Calculated properties

Q: What does r²SCAN give for an AgZr₂B₃(0001) slab (space group P3̄m1, #164)?
A: The work function is 3.40 eV.